Simulation summary

r²SCAN run on hexagonal SmMgGa (P-62m) finished: plasma frequency = 1.27 eV, rms Fermi velocity = 3.86 ×10⁵ m/s, resistivity times mean free path = 125 ×10⁻¹⁶ Ω m², lowest plasma frequency = 0.98 eV, highest plasma frequency = 1.71 eV, resistivity times mean free path along best axis = 72.2 ×10⁻¹⁶ Ω m²
r²SCAN run on monoclinic Y2Cu2Si (C2/c) finished: plasma frequency = 2.38 eV, rms Fermi velocity = 2.63 ×10⁵ m/s, resistivity times mean free path = 25.0 ×10⁻¹⁶ Ω m², lowest plasma frequency = 2.13 eV, highest plasma frequency = 2.79 eV, resistivity times mean free path along best axis = 19.5 ×10⁻¹⁶ Ω m²
r²SCAN run on orthorhombic ZrRuAl (Pnma) finished: plasma frequency = 3.45 eV, rms Fermi velocity = 3.60 ×10⁵ m/s, resistivity times mean free path = 16.4 ×10⁻¹⁶ Ω m², lowest plasma frequency = 1.97 eV, highest plasma frequency = 4.57 eV, resistivity times mean free path along best axis = 9.94 ×10⁻¹⁶ Ω m²
r2SCAN+rVV10 run on orthorhombic AsTe2 (Pnma) finished: plasma frequency = 5.86 eV, rms Fermi velocity = 11.4 ×10⁵ m/s, resistivity times mean free path = 16.7 ×10⁻¹⁶ Ω m², lowest plasma frequency = 0.83 eV, highest plasma frequency = 7.28 eV, resistivity times mean free path along best axis = 11.1 ×10⁻¹⁶ Ω m²
r²SCAN run on tetragonal SrCu3Ge (P4/nmm) finished: plasma frequency = 4.88 eV, rms Fermi velocity = 5.74 ×10⁵ m/s, resistivity times mean free path = 13.2 ×10⁻¹⁶ Ω m², lowest plasma frequency = 4.15 eV, highest plasma frequency = 6.08 eV, resistivity times mean free path along best axis = 9.87 ×10⁻¹⁶ Ω m²
r²SCAN run on monoclinic Ba5SrAu3 (P2/m) finished: plasma frequency = 1.97 eV, rms Fermi velocity = 3.06 ×10⁵ m/s, resistivity times mean free path = 42.3 ×10⁻¹⁶ Ω m², lowest plasma frequency = 1.59 eV, highest plasma frequency = 2.24 eV, resistivity times mean free path along best axis = 35.9 ×10⁻¹⁶ Ω m²
r²SCAN run on Ba2MgCu3As4 (P-4m2) finished: plasma frequency = 4.01 eV, rms Fermi velocity = 9.11 ×10⁵ m/s, resistivity times mean free path = 30.4 ×10⁻¹⁶ Ω m², lowest plasma frequency = 0.81 eV, highest plasma frequency = 4.88 eV, resistivity times mean free path along best axis = 21.0 ×10⁻¹⁶ Ω m²
r²SCAN run on tetragonal AgAu6Ga (P4/mmm) finished: plasma frequency = 7.35 eV, rms Fermi velocity = 10.5 ×10⁵ m/s, resistivity times mean free path = 9.83 ×10⁻¹⁶ Ω m², lowest plasma frequency = 7.28 eV, highest plasma frequency = 7.39 eV, resistivity times mean free path along best axis = 9.69 ×10⁻¹⁶ Ω m²
r²SCAN run on monoclinic Ni3GaSn5 (C2/m) finished: plasma frequency = 4.22 eV, rms Fermi velocity = 7.38 ×10⁵ m/s, resistivity times mean free path = 21.8 ×10⁻¹⁶ Ω m², lowest plasma frequency = 3.71 eV, highest plasma frequency = 4.87 eV, resistivity times mean free path along best axis = 17.0 ×10⁻¹⁶ Ω m²
r²SCAN run on orthorhombic Ti2NbN3 (Immm) finished: plasma frequency = 7.34 eV, rms Fermi velocity = 6.99 ×10⁵ m/s, resistivity times mean free path = 6.75 ×10⁻¹⁶ Ω m², lowest plasma frequency = 6.00 eV, highest plasma frequency = 8.63 eV, resistivity times mean free path along best axis = 5.11 ×10⁻¹⁶ Ω m²
r²SCAN run on orthorhombic Y2NiIrAl4 (Amm2) finished: plasma frequency = 3.79 eV, rms Fermi velocity = 4.31 ×10⁵ m/s, resistivity times mean free path = 16.2 ×10⁻¹⁶ Ω m², lowest plasma frequency = 2.90 eV, highest plasma frequency = 4.76 eV, resistivity times mean free path along best axis = 10.9 ×10⁻¹⁶ Ω m²
r²SCAN run on hexagonal TiCuGa (P-6m2) finished: plasma frequency = 3.61 eV, rms Fermi velocity = 3.38 ×10⁵ m/s, resistivity times mean free path = 13.4 ×10⁻¹⁶ Ω m², lowest plasma frequency = 2.72 eV, highest plasma frequency = 4.94 eV, resistivity times mean free path along best axis = 7.70 ×10⁻¹⁶ Ω m²